Simulation summary

With PBE0, we obtain for triclinic ordered Mg0.5Zn0.5Br1.5Cl0.5 (P-1, no. 2) (remark: doubtful: it includes the strain energy of another functional's geometry) an energy of mixing ΔE_mix (reference states: MgZnCl4 and MgZnBr4, both in space group C2/m) of 8.448 meV per atom.